Computed values

Lu2CAt2 [P-3m1], 2D sheet, 1 layer / r2SCAN+SOC / density of states within about 0.2 eV of the Fermi energy: 0.139 states/eV per atom
(100)-oriented CaPtSiGe2 surface [I4mm], 17.4 Å film / DFT (LDA) / density of states within about 0.2 eV of the Fermi energy: 0.314 states/eV per atom
(100)-oriented La6ZnIn surface [I4/mmm], 5.3 Å film / DFT-PBEsol / density of states within about 0.2 eV of the Fermi energy: 1.665 states/eV per atom
(11-20)-oriented La2Au6Al surface [P-3m1], 9.4 Å film / r2SCAN+SOC / density of states within about 0.2 eV of the Fermi energy: 0.428 states/eV per atom
BaPdAs, (11-20)-oriented film, about 9 Å thick, with Ni for the outermost Pd / DFT (r2SCAN) / density of states within about 0.2 eV of the Fermi energy: 0.921 states/eV per atom
(100)-oriented LaAuGaAl2 surface [Imm2], 6.5 Å film / DFT-PBEsol (remark: doubtful) / density of states within about 0.2 eV of the Fermi energy: 0.521 states/eV per atom
(001)-oriented NbPtGe surface [Pnma], 15.0 Å film / optB88-vdW / density of states within about 0.2 eV of the Fermi energy: 0.636 states/eV per atom
(110)-oriented Ta5VMo4 surface [P4/mmm], 6.8 Å film / DFT-PBEsol / density of states within about 0.2 eV of the Fermi energy: 1.100 states/eV per atom